| formula | space group | system | method | defect formation energy [eV] |
|---|---|---|---|---|
| ordered Hf₀.₂₅Ti₀.₇₅O₂ | P-1 | neutral Vac_Ti, Wyckoff position 2i (0.23, 0.79, 0.52), Ti-rich limit | r2SCAN meta-GGA | 13.1 |
| Rh₃TmC | Pm-3m | neutral Vac_Rh, Rh-rich | r2SCAN meta-GGA | 1.0 |
| Ni3PdSi4 | P21/m | neutral Si vacancy, site 2e at 0.2 0.25 0.04, Si-rich | r2SCAN meta-GGA | 1.2 |
| IrYGe₂ | Immm | neutral Vac_Ge, Wyckoff position 4i (0, 0, 0.42), Ge-rich limit | r2SCAN meta-GGA | 2.4 |